[r2SCAN+rVV10] Cs2OsS4 in P21/m: volume = 32.6 Å³ per atom
[r2SCAN] V4FeGaC2 in P-6m2: volume = 11.5 Å³ per atom